formula; system; functional; remark; result
Al(CH2CHCH2)Cl on the Al-terminated (100) surface of NiAl; -; RPBE//rev-vdW-DF2; the same calculation in rev-vdW-DF2 missed its lab check; formation energy referenced to solid Al and gas-phase CH4, HCl and H2 1.07 eV
clean Ge(001)-(2×1) surface, εxx = εyy = −3.0%; neutral S atom on Ge's site, 1.20 nm² supercell; r2SCAN+rVV10; this method missed its lab check; "segregation energy from the ninth to the top atomic layer, negative if favourable -3.19 eV; segregation energy from the ninth to the second atomic layer, negative if favourable -1.79 eV; segregation energy from layer 9 to layer 3 (beneath a dimer row), negative if favorable -1.49 eV; ΔE_seg (L9 → L4, trough site between dimer rows), <0 favourable -0.55 eV; segregation energy from the ninth to the sixth atomic layer, negative if favourable -0.18 eV"